First-principles data

1. Hf6MnOs5 intermetallic in Immm, (323) face, without spin polarization: r2SCAN surface energy 3.12 J/m²
2. Cs4CaH4S in I4/m, (310) surface: r2SCAN+rVV10 surface energy 0.21 J/m²
3. Ba2InAs2F in P4_2/mcm, (100) face: r2SCAN+rVV10 (remark: may be polar) surface energy 0.86 J/m²
4. aluminum telluride AlTe in C2/m, (100) face: r2SCAN+rVV10 surface energy 0.12 J/m²
5. TiPt2Zn intermetallic in Pmmn, (001) face: r2SCAN surface energy 1.53 J/m²
6. CdPtO2(OH)2 in P2_1/c, (21-1) face: r2SCAN+rVV10 surface energy 1.39 J/m²
7. HgAu2O(CO3) in P1, (011) face: r2SCAN+rVV10 (remark: may be polar) surface energy 0.34 J/m²
8. scandium cobalt aluminum silicide ScCo3Al6Si2 in P6/mmm, (0001) face: r2SCAN surface energy 1.02 J/m²